DFT results

According to HSEsol, a Pb_Al center (next to 1 As and 3 P) in Al₂PAs (space group R3m) (-1.2% biaxial strain in the (0001) plane (cubic {111}), 1 in 14 substituted) has a calculated largest energy gap near the Fermi level of 1.337 eV and a calculated ε(lowest unoccupied) − ε(highest occupied) of 0.000 eV.